{"compound": "amorphous InGaZnO₄", "system": "O atom (bonded to 1 In, 1 Ga and 1 Zn; 2.93 Å from the defect) at interstitial H (charge -1; as H on metal; nearest metals In at 1.8 Å, Zn at 2.0 Å, Ga at 2.9 Å, Ga at 3.0 Å and Ga at 3.2 Å)", "method": "DFT-r2SCAN", "remark": "such values missed their lab check; a learned potential made the glass; usually not the lowest form at this charge; includes a lasting rearrangement of the glass", "nuclear quadrupole coupling constant C_Q of ¹⁷O [MHz]": 5.25, "ηQ": 0.81}
{"compound": "amorphous mixed oxide of indium, gallium and zinc in the atomic proportions 5:1:3", "system": "O atom (bonded to 3 In; to 4 In without the defect; 2.39 Å from the defect) at an O vacancy holding one H (charge +1; as H on metal; the missing O was bonded to 3 In and 1 Zn; nearest metals In at 1.9 Å, In at 2.5 Å, In at 2.5 Å, Zn at 2.6 Å and In at 3.3 Å)", "method": "HSE06 on r2SCAN geometries", "remark": "such values missed their lab check; a learned potential made the glass; includes a lasting rearrangement of the glass", "nuclear quadrupole coupling constant C_Q of ¹⁷O [MHz]": 4.60}
{"compound": "amorphous Ga₂O₃", "system": "O atom (bonded to 3 Ga at 1.81 to 1.97 Å), defect-free, quenched sample 3", "method": "r2SCAN with semicore states", "remark": "such values missed their lab check; a learned potential made the glass", "nuclear quadrupole coupling constant C_Q of ¹⁷O [MHz]": 5.33}
{"compound": "amorphous In-Ga-Zn oxide (In:Ga:Zn = 1:3:2)", "system": "O atom (bonded to 1 In and 2 Ga; 3.77 Å from the defect) at an O vacancy (charge 0; the missing O was bonded to 3 Ga; nearest metals Ga at 1.4 Å, Ga at 1.7 Å, Ga at 2.1 Å, Ga at 3.5 Å and Ga at 3.5 Å)", "method": "LAK on r2SCAN geometries", "remark": "such values missed their lab check; a learned potential made the glass", "nuclear quadrupole coupling constant C_Q of ¹⁷O [MHz]": 2.70}
{"compound": "amorphous mixed oxide of indium, gallium and zinc in the atomic proportions 2:1:2", "system": "O atom (bonded to 3 In at 2.02 to 2.18 Å), defect-free, quenched sample 3", "method": "DFT-r2SCAN", "remark": "such values missed their lab check; a learned potential made the glass", "nuclear quadrupole coupling constant C_Q of ¹⁷O [MHz]": 5.49, "ηQ": 0.56}
{"compound": "amorphous In-Zn oxide (In:Zn = 1:1)", "system": "O atom (bonded to 2 In and 1 Zn at 1.93 to 2.08 Å), defect-free, quenched sample 3", "method": "HSE06 on r2SCAN geometries", "remark": "such values missed their lab check; a learned potential made the glass", "nuclear quadrupole coupling constant C_Q of ¹⁷O [MHz]": 4.15}
{"compound": "amorphous mixed oxide of indium, gallium and zinc in the atomic proportions 1:1:2", "system": "O atom (bonded to 1 In, 1 Ga and 1 Zn at 1.81 to 2.13 Å), defect-free, quenched sample 2", "method": "HSE06 on r2SCAN geometries", "remark": "such values missed their lab check; a learned potential made the glass", "nuclear quadrupole coupling constant C_Q of ¹⁷O [MHz]": 4.21}